Simulation summary

amorphous gallium zinc oxide with an atomic Ga:Zn ratio of 1:1, Ga atom (bonded to 4 O; 2.65 Å from the defect) at interstitial H (charge +1; as a hydroxyl; nearest metals Zn at 2.2 Å, Zn at 2.5 Å, Ga at 2.7 Å, Zn at 2.7 Å and Ga at 2.8 Å)
functional: DFT-r2SCAN
remark: not checked against measurements; a learned potential made the glass; includes a lasting rearrangement of the glass; without the cell's charged background, about 0.2 eV higher per unit of positive charge; with the core hole its sign may differ
initial-state contribution to the Ga 1s binding energy shift from the average over Ga atoms in the defect-free film: 0.24 eV
initial-state Ga 1s core-level binding energy shift relative to the same atom in the defect-free structure: 0.42 eV

amorphous In-Ga oxide (In:Ga = 1:5), Ga atom (bonded to 5 O; to 4 O without the defect; 3.76 Å from the defect) at an O vacancy with two H 4.0 and 5.8 Å away (charge +2; as one H on metal and a hydroxyl; the missing O was bonded to 3 Ga; the metals nearest to the vacant site are Ga at 2.1 Å, Ga at 2.2 Å, Ga at 2.6 Å, Ga at 2.8 Å and Ga at 3.0 Å)
functional: DFT-r2SCAN
remark: not checked against measurements; a learned potential made the glass; includes a lasting rearrangement of the glass; without the cell's charged background, about 0.2 eV higher per unit of positive charge; with the core hole its sign may differ
initial-state contribution to the Ga 1s binding energy shift from the average over Ga atoms in the defect-free film: -0.08 eV
initial-state Ga 1s core-level binding energy shift relative to the same atom in the defect-free structure: -0.06 eV

Ga2O3 (amorphous), Ga atom (bonded to 4 O; 2.41 Å from the defect) at interstitial H (charge -1; as H on metal; nearest metals Ga at 1.5 Å, Ga at 2.4 Å, Ga at 3.1 Å, Ga at 3.2 Å and Ga at 3.3 Å)
functional: DFT-r2SCAN
remark: not checked against measurements; a learned potential made the glass; usually not the lowest form at this charge; without the cell's charged background, about 0.2 eV higher per unit of positive charge; with the core hole its sign may differ
initial-state contribution to the Ga 1s binding energy shift from the average over Ga atoms in the defect-free film: -0.20 eV
initial-state Ga 1s core-level binding energy shift relative to the same atom in the defect-free structure: -0.58 eV

amorphous Ga-Zn oxide (Ga:Zn = 2:1), Ga atom (bonded to 4 O; 3.87 Å from the defect) at interstitial H (charge +1; as a hydroxyl; nearest metals Zn at 2.3 Å, Ga at 2.4 Å, Zn at 2.5 Å, Ga at 2.7 Å and Ga at 3.2 Å)
functional: DFT-r2SCAN
remark: not checked against measurements; a learned potential made the glass; includes a lasting rearrangement of the glass; without the cell's charged background, about 0.2 eV higher per unit of positive charge; with the core hole its sign may differ
initial-state contribution to the Ga 1s binding energy shift from the average over Ga atoms in the defect-free film: 0.31 eV
initial-state Ga 1s core-level binding energy shift relative to the same atom in the defect-free structure: 0.07 eV

amorphous oxide with a metal composition of In:Ga:Zn = 1:2:1, Ga atom (with a share of the trapped electrons; neighbours O at 1.89, 1.93 and 1.96 Å; nearest metal Ga at 2.44 Å; 1.55 Å from the defect) at an O vacancy (charge 0; the missing O was bonded to 2 Ga and 1 Zn; nearest metals Ga at 1.6 Å, Ga at 1.9 Å, Zn at 2.6 Å, Ga at 3.0 Å and Ga at 3.1 Å)
functional: DFT-r2SCAN
remark: not checked against measurements; a learned potential made the glass; with the core hole its sign may differ
initial-state contribution to the Ga 1s binding energy shift from the average over Ga atoms in the defect-free film: 0.33 eV
initial-state Ga 1s core-level binding energy shift relative to the same atom in the defect-free structure: 0.25 eV

amorphous oxide with a metal composition of In:Ga:Zn = 2:3:1, Ga atom (bonded to 4 O; 2.86 Å from the defect) at interstitial H (charge +1; as a hydroxyl; nearest metals Ga at 2.3 Å, Ga at 2.5 Å, Ga at 2.5 Å, Ga at 2.9 Å and Zn at 3.0 Å)
functional: DFT-r2SCAN
remark: not checked against measurements; a learned potential made the glass; includes a lasting rearrangement of the glass; without the cell's charged background, about 0.2 eV higher per unit of positive charge; with the core hole its sign may differ
initial-state contribution to the Ga 1s binding energy shift from the average over Ga atoms in the defect-free film: 0.23 eV
initial-state Ga 1s core-level binding energy shift relative to the same atom in the defect-free structure: -0.01 eV

amorphous gallium zinc oxide with an atomic Ga:Zn ratio of 5:1, Ga atom (bonded to 5 O; 3.46 Å from the defect) at an O vacancy holding one H (charge -1; as H on metal; the missing O was bonded to 3 Ga; nearest metals Ga at 1.8 Å, Ga at 1.8 Å, Ga at 2.5 Å, Ga at 3.4 Å and Ga at 3.7 Å)
functional: DFT-r2SCAN
remark: not checked against measurements; a learned potential made the glass; metals trap two of the electrons; without the cell's charged background, about 0.2 eV higher per unit of positive charge; with the core hole its sign may differ
initial-state contribution to the Ga 1s binding energy shift from the average over Ga atoms in the defect-free film: -0.24 eV
initial-state Ga 1s core-level binding energy shift relative to the same atom in the defect-free structure: 0.08 eV

amorphous indium gallium oxide with an atomic In:Ga ratio of 1:2, Ga atom (bonded to 4 O; 3.40 Å from the defect) at interstitial H (charge -1; as H on metal; nearest metals Ga at 1.7 Å, In at 2.1 Å, Ga at 2.5 Å, Ga at 3.1 Å and Ga at 3.4 Å)
functional: DFT-r2SCAN
remark: not checked against measurements; a learned potential made the glass; usually not the lowest form at this charge; without the cell's charged background, about 0.2 eV higher per unit of positive charge; with the core hole its sign may differ
initial-state contribution to the Ga 1s binding energy shift from the average over Ga atoms in the defect-free film: -0.12 eV
initial-state Ga 1s core-level binding energy shift relative to the same atom in the defect-free structure: -0.22 eV

amorphous oxide with a metal composition of In:Ga:Zn = 1:4:1, Ga atom (neighbours O at 1.88, 1.91, 1.92, 1.92 and 1.98 Å; nearest metal Ga at 2.90 Å), defect-free, quenched sample 4
functional: DFT-r2SCAN
remark: not checked against measurements; a learned potential made the glass
initial-state contribution to the Ga 1s binding energy shift from the average over Ga atoms in the defect-free film: 0.16 eV